Calculated properties

Formula & Space group & expt. & Functional & Formation energy per atom [eV atom⁻¹] \\
\hline
ice VIII (H$_2$O) & - & H2O (ice I (hexagonal), P63/mmc): formation enthalpy = -292.72 kJ/mol (273 K) & rev-vdW-DF2 & -1.01 \\
monoclinic B3 Be1 Li1 O8 Sr2 & P2$_1$/c, monoclinic & - & DFT (r2SCAN) & -2.91 \\
orthorhombic As1 Li1 Sr1 & Pnma, orthorhombic & - & hybrid DFT (HSE06) & -1.14 \\
Ba2HfZrO6 & Fm-3m & - & DFT (r2SCAN) & -3.62 \\